## 6H-RbMgH3, temp. 300 K
r²SCAN results
lattice contribution to the thermal conductivity: 6.6 W m-1 K-1
lattice thermal conductivity κ_pure of isotopically pure material: 7.0 W m-1 K-1
lattice thermal conductivity κL for 100 nm grains: 3.4 W m-1 K-1
phononic thermal diffusivity: 4.0 mm²/s
heat capacity at constant volume (Cv): 1.64 MJ/(m³ K)
anharmonic phonon linewidth as a percentage of phonon frequency (weighted by heat capacity): 2.7